At the PBEsol level, CN₂Ta₂W (Pm, monoclinic) (+1.2% uniaxial deformation along [001]) shows a N(E) within ~0.2 eV of E$_{F}$ of 0.148 states/eV per atom.
According to PBEsol, MgScPtSi (P63mc) (-4.5% uniaxial strain along [1-100]) has a N(E) within ~0.2 eV of E$_{F}$ of 0.417 states/eV per atom, an elastic strain energy of 18.04 meV atom⁻¹ and a uniaxial tensile stress (negative in compression) of -6.742 GPa.
At the PBEsol level, NiSbSe$_{4}$ (No. 10) (+0.75% biaxial strain in the (001) plane) shows a N(E) within ~0.2 eV of E$_{F}$ of 0.475 states/eV per atom, an elastic strain energy of 0.469 meV atom⁻¹ and an average in-plane stress (tensile positive) of 0.602 GPa.
According to PBE, BaSrIrO$_{4}$ (No. 107) (-1% biaxial strain in the (001) plane) has a N(E) within ~0.2 eV of E$_{F}$ of 0.510 states/eV per atom.